Simulation summary

amorphous indium-zinc oxide (1:3 In:Zn), O atom (bonded to 4 Zn; 2.76 Å from the defect) at an O vacancy holding two H (charge 0; as two H on metals; the missing O was bonded to 1 In and 3 Zn; nearest metals Zn at 1.9 Å, Zn at 2.1 Å, Zn at 2.2 Å, In at 2.3 Å and Zn at 3.0 Å); r2SCAN (remark: such values missed their lab check; a learned potential made the glass); oxygen-17 quadrupolar coupling C_Q: -1.79 MHz; asymmetry parameter η of the electric field gradient tensor: 0.45